Computed values

Hg$_3$PbSSe$_3$ (P3m1, No. 156), (0001)-plane biaxial strain: -4.5%, cell clamped out of plane by PET-MAD-S 1.6+D3(BJ) (machine-learned potential) => total energy per atom referenced to zero strain 37.60 meV per atom, average in-plane stress (tensile positive) -4.771 GPa
413 MAX phase AlTi$_4$N$_3$, ε$_{biax}$ = -1.2% in the (0001) plane by GFN1-xTB (tight binding) => total energy per atom referenced to zero strain 3.425 meV per atom, average in-plane stress (tensile positive) -4.661 GPa
PdSe$_2$ (P2$_1$/c, No. 14), ε$_{biax}$ = -2% in the (010) plane by rVV10 => total energy per atom referenced to zero strain 6.036 meV per atom, average in-plane stress (tensile positive) -2.151 GPa
CoRu$_7$ (Fm-3m, No. 225), ε$_{biax}$ = -1.6% in the (001) plane by GFN1-xTB (tight binding) => total energy per atom referenced to zero strain 8.418 meV per atom, average in-plane stress (tensile positive) -6.873 GPa
WSrBa$_2$O$_6$ (C2/m, No. 12), ε$_{biax}$ = +2.25% in the (010) plane by PET-OMAD-S (machine-learned potential) => total energy per atom referenced to zero strain 8.702 meV per atom, average in-plane stress (tensile positive) 3.776 GPa
Mo$_8$Nb (I4/mmm, No. 139), ε$_{biax}$ = +0.5% in the (001) plane by MACE-MPA-0 (machine-learned potential) => total energy per atom referenced to zero strain 1.447 meV per atom, average in-plane stress (tensile positive) 2.885 GPa
NiTi (P-3), +1% uniaxial strain along [0001] by MACE-MPA-0 (machine-learned potential) => total energy per atom referenced to zero strain 0.391 meV per atom, axial stress under uniaxial loading (tensile positive) 0.924 GPa
ULa$_6$O$_{12}$ (R-3, No. 148), ε$_{biax}$ = +0.5% in the (0001) plane by PET-MAD-S 1.6+D3(BJ) (machine-learned potential) => total energy per atom referenced to zero strain 0.570 meV per atom, average in-plane stress (tensile positive) 1.103 GPa
GaCuTeS (Cc, No. 9), ε$_{biax}$ = -1% in the (001) plane by PET-MAD-S 1.6 (machine-learned potential) => total energy per atom referenced to zero strain 1.016 meV per atom, average in-plane stress (tensile positive) -0.733 GPa
NiCuAl2 (P4/mmm), +2% biaxial strain in the (001) plane, other dimensions held by PET-OMAD-S (machine-learned potential) => total energy per atom referenced to zero strain 8.255 meV per atom, average in-plane stress (tensile positive) 5.146 GPa
NiO (R-3m, No. 166), +1.5% [1-100] uniaxial strain, lateral dimensions fixed by rigid-ion Morse (force field) => total energy per atom referenced to zero strain 2.156 meV per atom, axial stress under uniaxial loading (tensile positive) 4.952 GPa
CS2 (Pa-3), +1.6% biaxial strain in the (001) plane by rev-vdW-DF2 => total energy per atom referenced to zero strain 0.230 meV per atom, average in-plane stress (tensile positive) 0.160 GPa
Lu3CuO6 (P-1), -3% uniaxial strain along [010] by PBEsol => total energy per atom referenced to zero strain 10.38 meV per atom, axial stress under uniaxial loading (tensile positive) -8.851 GPa
Bi$_5$Ta$_3$In (P6/mmm, No. 191), ε$_{biax}$ = -1% in the (10-10) plane by CHGNet 0.3.0 (machine-learned potential) => total energy per atom referenced to zero strain 0.749 meV per atom, average in-plane stress (tensile positive) -0.439 GPa
Li$_4$HF$_3$ (Pm-3m, No. 221), +1.5% axial strain in the [111] direction by r2SCAN => total energy per atom referenced to zero strain 0.596 meV per atom, axial stress under uniaxial loading (tensile positive) 2.229 GPa
U$_2$Cs$_2$O$_7$ (C2/m, No. 12), ε$_{biax}$ = +2.25% in the (001) plane by r2SCAN => total energy per atom referenced to zero strain 11.10 meV per atom, average in-plane stress (tensile positive) 3.862 GPa
NbAlSr$_2$O$_6$ (Fm-3m, No. 225), +3.6% [111] uniaxial strain, lateral dimensions fixed by r2SCAN => total energy per atom referenced to zero strain 15.96 meV per atom, axial stress under uniaxial loading (tensile positive) 11.65 GPa
cubic VSrO$_3$, shear strain of +2.25% between the [110] and [001] directions by revTPSS (remark: doubtful) => total energy per atom referenced to zero strain 2.129 meV per atom, shear stress σ$_s$ 2.656 GPa
α-UH2O4, +3% (100) biaxial strain, out-of-plane dimension fixed by r2SCAN => total energy per atom referenced to zero strain 6.067 meV per atom, average in-plane stress (tensile positive) 2.656 GPa
Ni$_{12}$PdFe$_3$ (P4/mmm, No. 123), shear strain of +4.5% between the [001] and [110] directions by EAM (force field) => total energy per atom referenced to zero strain 7.810 meV per atom, shear stress σ$_s$ 4.876 GPa
Al$_6$In$_2$AsPSb$_6$ (Cm, No. 8), ε$_{biax}$ = -3% in the (001) plane by r2SCAN => total energy per atom referenced to zero strain 20.83 meV per atom, average in-plane stress (tensile positive) -4.015 GPa
AlCoIrMn (P4/nmm, No. 129), +0.8% axial strain in the [001] direction by PET-OMat-S (machine-learned potential) => total energy per atom referenced to zero strain 0.372 meV per atom, axial stress under uniaxial loading (tensile positive) 1.089 GPa
TiZnAl (P63/mmc), -2% uniaxial strain along [1-100] by LDA => total energy per atom referenced to zero strain 4.288 meV per atom, axial stress under uniaxial loading (tensile positive) -4.612 GPa
Ir$_3$Fe (Pm-3m, No. 221), +0.8% axial strain in the [001] direction by PET-OMat-S (machine-learned potential) => total energy per atom referenced to zero strain 0.741 meV per atom, axial stress under uniaxial loading (tensile positive) 2.161 GPa
Al$_4$NiCo$_5$Ti$_2$ (I4/mmm, No. 139), +1.5% [001] uniaxial strain, lateral dimensions fixed by SevenNet-0 (machine-learned potential) => total energy per atom referenced to zero strain 1.826 meV per atom, axial stress under uniaxial loading (tensile positive) 3.084 GPa
NiCoFe$_2$B$_4$ (Amm2, No. 38), ε$_{biax}$ = -1% in the (010) plane by PET-OMat-S (machine-learned potential) => total energy per atom referenced to zero strain 2.413 meV per atom, average in-plane stress (tensile positive) -4.948 GPa
In$_2$AgF$_7$ (R-3m, No. 166), -0.75% axial strain in the [0001] direction by PBEsol => total energy per atom referenced to zero strain 0.280 meV per atom, axial stress under uniaxial loading (tensile positive) -0.831 GPa
AlGa4NP4 (P1), -1.6% biaxial strain in the (001) plane by GFN1-xTB (tight binding) => total energy per atom referenced to zero strain 4.293 meV per atom, average in-plane stress (tensile positive) -2.169 GPa
vacancy-ordered double perovskite PtCs$_2$I$_6$, (111)-plane biaxial strain: +1.5%, cell clamped out of plane by PBEsol => total energy per atom referenced to zero strain 1.330 meV per atom, average in-plane stress (tensile positive) 0.350 GPa
Ge$_3$SeTe$_2$ (Pmmn, No. 59), ε$_{biax}$ = +2% in the (100) plane by PBEsol => total energy per atom referenced to zero strain 5.696 meV per atom, average in-plane stress (tensile positive) 1.895 GPa
AlLaF$_6$ (Fm-3m, No. 225), +2% [110] uniaxial strain, lateral dimensions fixed by rSCAN => total energy per atom referenced to zero strain 2.166 meV per atom, axial stress under uniaxial loading (tensile positive) 2.586 GPa
YGeTaO$_6$ (P312, No. 149), (0001)-plane biaxial strain: -3%, cell clamped out of plane by SevenNet-l3i5 (machine-learned potential) => total energy per atom referenced to zero strain 31.55 meV per atom, average in-plane stress (tensile positive) -14.23 GPa